Computed values

1. palladium phosphide (Pd4P) (No. 6), (100) face: r²SCAN surface energy per unit area 1.32 J m-2
2. magnesium molybdenum nitride (Mg3MoN4) (No. 31), (230) face: r²SCAN surface energy per unit area 1.33 J m-2
3. LiNbO3-type MnSnO3, (11-20) face: r²SCAN+U surface energy per unit area 1.53 J m-2
4. Cd2Ta2O7 (Fd-3m), (331) surface: r²SCAN surface energy per unit area 1.43 J m-2
5. Ba-Cd-In-Bi compound BaCdInBi2 (No. 166), (0001) face: r²SCAN+rVV10 surface energy per unit area 0.51 J m-2
6. Cu4I3Br (No. 121), (110) face: r²SCAN surface energy per unit area 0.13 J m-2
7. Mn-Fe compound MnFe5 (No. 186), (11-23) face: r²SCAN surface energy per unit area 2.05 J m-2
8. BiPaCl8 (Pnma), (001) surface: r²SCAN+rVV10 surface energy per unit area 0.09 J m-2
9. iron iridium boride (Fe3Ir5B2) (No. 127), (310) face: r²SCAN surface energy per unit area 2.22 J m-2
10. magnesium aluminum hydride (MgAlH5) (No. 14), (11-1) face: r²SCAN surface energy per unit area 0.46 J m-2
11. LiNbRu2 (Fm-3m), (100) surface: r²SCAN surface energy per unit area 2.39 J m-2
12. zinc indium tin antimonide (ZnInSnSb3) (No. 156), (10-11) face: r²SCAN surface energy per unit area 0.45 J m-2
13. HgZn3Se3S (No. 8), (001) face: r²SCAN+rVV10 surface energy per unit area 0.69 J m-2
14. cadmium hafnium oxide (CdHf2O5) (No. 63), (100) face: r²SCAN surface energy per unit area 1.03 J m-2
15. Mo-Mn-Ir compound MoMnIr6 (No. 187), (20-21) face: r²SCAN+rVV10 surface energy per unit area 3.29 J m-2
16. ZrO2 (C2/m), (010) surface: r²SCAN surface energy per unit area 0.96 J m-2; vs lab value: ZrO2 (amorphous): mean surface energy = 0.7 J/m² (surface enthalpy, derived from calorimetric data)
17. Co-Ni-Pt compound Co6NiPt (No. 225), (110) face: r²SCAN surface energy per unit area 2.41 J m-2
18. Fe-Co-Al compound Fe7Co3Al10 (No. 123), (001) face: r²SCAN surface energy per unit area 2.65 J m-2
19. Sc-Ir-Sn compound ScIr6Sn (No. 225), (110) face: r²SCAN surface energy per unit area 2.18 J m-2
20. (NO2)Cu2F5 (C2/c), (20-1) surface: r²SCAN+rVV10 surface energy per unit area 0.47 J m-2
21. cobalt gold oxide (CoAuO2) (No. 166), (11-20) face, ISPIN = 1: r²SCAN surface energy per unit area 1.65 J m-2
22. lanthanum cobalt germanide (LaCoGe) (No. 109), (112) face: r²SCAN surface energy per unit area 1.08 J m-2
23. sodium radium phosphide (NaRaP) (No. 189), (0001) face: r²SCAN surface energy per unit area 0.67 J m-2
24. iron beryllium boride (Fe5BeB2) (No. 140), (100) face: r²SCAN surface energy per unit area 2.95 J m-2